First-principles data

Formula & Symmetry & Case & Theory & Remark & Result \\
\hline
CsZnI3 & C2/m & - & PBEsol & - & volume 42.4 Å³/atom \\
La$_4$AsTe$_3$(10$\bar{1}$0) surface & R$\bar{3}$m & d$_{slab}$ = 6.4 Å & HSE06 & - & theoretical band gap 0.00 eV \\
Ba$_2$SrIn$_2$As$_4$ & P$\bar{1}$ & neutral arsenic vacancy (3-fold site), cell size N$_{atoms}$ = 36 & r2SCAN & - & mean outward shift of the defect site's first shell of neighbours -0.193 Å; largest shift of a host atom 0.232 Å \\
Rb$_4$OBr$_2$(100) surface & I4/mmm & d$_{slab}$ = 8.1 Å & LDA & - & surface energy 0.25 J/m2 \\
CSiO$_4$ & P2$_1$ & aluminum substituting for carbon, sublattice concentration 1/4 & SCAN & - & net spin moment of the cell 1 μB; largest spin moment on one atom 0.211 μB \\
Ca$_5$InGa$_2$ & Fmmm & neutral antisite calcium on the indium sublattice, cell size N$_{atoms}$ = 32 & r2SCAN & - & mean outward shift of the defect site's first shell of neighbours 0.176 Å; largest shift of a host atom 0.226 Å \\
HfZr$_2$Ag & - & (110) slab, approx. thickness 9 Å, Sc instead of the outermost Zr & HISS & - & density of states within about 0.2 eV of the Fermi level 0.559 states/eV per atom \\
L21 MnFe$_2$Si & - & - & r²SCAN+rVV10 & - & density of states within about 0.4 eV of the Fermi level 0.724 states/eV per atom; spin polarisation near the Fermi level 93.54 %; largest spin moment on one atom 2.814 μB \\
CuGa$_2$AsSe$_2$ & I$\bar{4}$m2 & bismuth substituting for selenium, sublattice concentration 1/10 & vdW-DF2 & doubtful: it includes the strain energy of another functional's geometry & substitution energy 1.55 eV \\
LaY$_2$Cu(110) surface & P4/mmm & d$_{slab}$ = 4.9 Å & PBEsol & - & surface energy 0.93 J/m2 \\
VGeO$_4$ & I$\bar{4}$ & - & r2SCAN & - & largest spin moment on one atom 0.798 μB \\
In$_5$Ga$_2$AsSb$_6$ & Cm & lead substituting for gallium (next to 1 As and 3 Sb), sublattice concentration 1/6 & r2SCAN & doubtful & substitution energy 0.73 eV \\
Zr2RuGa8 & P4/mmm & Cd substituting for Ga (site 2 of 3), 1 in 32 & PBEsol & - & substitution energy 0.25 eV \\
InGa$_4$P$_4$As(11$\bar{2}$0) surface & R3m & d$_{slab}$ = 5.9 Å & r2SCAN & - & ionization energy 5.53 eV \\
Ti$_7$Mn$_2$ & C2/m & - & r²SCAN+rVV10 & - & density of states within about 0.2 eV of the Fermi level 0.900 states/eV per atom \\
Sr$_3$PtSn$_3$ & P$\bar{1}$ & aluminum substituting for tin (next to 1 Pt and 1 Sn), sublattice concentration 1/12 & r2SCAN & - & density of states within about 0.4 eV of the Fermi level 0.429 states/eV per atom \\
ScHf$_2$NiCu$_2$Al$_3$(010) surface & Amm2 & d$_{slab}$ = 5.6 Å & r²SCAN+rVV10 & - & theoretical band gap 0.00 eV \\
MgPbSnSe3 & P3m1 & - & revTPSS & - & theoretical band gap 0.19 eV \\
Li$_3$AgPb$_4$Te$_4$F$_4$ & I$\bar{4}$2m & - & vdW-DF-cx & doubtful: it includes the strain energy of another functional's geometry & energy of mixing from AgPbTeF and LiPbTeF in the P4/nmm structure -0.865 meV/atom \\
FeRuCoNi & Fmmm & - & BEEF-vdW & - & net moment 0.90 μB/atom \\
Co3CuSn6 & P3m1 & - & MACE-MPA-0 (machine-learned potential) & - & bulk modulus 92 GPa \\
Zn$_3$Al$_3$As$_2$PS$_3$ & Cm & - & PBEsol & - & mean electronic relative permittivity 7.539; long-wavelength refractive index (mean over directions) 2.746 \\
YCu2Sb2S2O4 & I4/mmm & neutral Sb vacancy, 44-atom cell, from the pure elements & HSE06+D3(BJ) & doubtful: it includes the strain energy of another functional's geometry & defect formation energy 4.10 eV \\
InGa$_7$Sb$_8$ & Pmm2 & - & r2SCAN & - & lattice constant a 4.376 Å; lattice constant b 8.760 Å; lattice constant c 12.35 Å \\
NbMoAl6 & C2/m & (010) surface, 3.9 Å film & PBEsol & - & density of states within about 0.2 eV of the Fermi level 0.923 states/eV per atom; largest spin moment on one atom 0.000 μB \\
Fe2Ni & Pnma & (100) surface, 10.0 Å film & BLYP & - & work function 3.39 eV \\
YNi2Ga & R-3m & (10-10) surface, 11.8 Å film & HSE06 & doubtful: it includes the strain energy of another functional's geometry & surface energy 1.65 J/m2 \\
Ba$_2$TeH$_2$ & I4/mmm & - & r2SCAN & - & shear modulus (Hill average) 18.24 GPa; Young's modulus (Hill average) 46.01 GPa; elastic constant C11 72.06 GPa; elastic constant C12 12.80 GPa; elastic constant C13 20.32 GPa; elastic constant C33 43.32 GPa \\
ZrSnPt$_3$Se$_{10}$ & P3m1 & arsenic substituting for selenium (site 7 of 10), sublattice concentration 1/30 & PET-MAD-S 1.6 (machine-learned potential) & doubtful: it includes the strain energy of another functional's geometry & substitution energy 0.48 eV \\
Hf$_5$C$_4$N(100) surface & C2/m & d$_{slab}$ = 14.1 Å & PBEsol & - & theoretical band gap 0.00 eV \\
Y$_2$ScCu$_3$(101) surface & P4/mmm & d$_{slab}$ = 9.6 Å & r2SCAN & - & density of states within about 0.2 eV of the Fermi level 0.711 states/eV per atom \\
BaSrGe$_3$ & Cmcm & - & PBEsol & - & volume 27.5 Å³/atom \\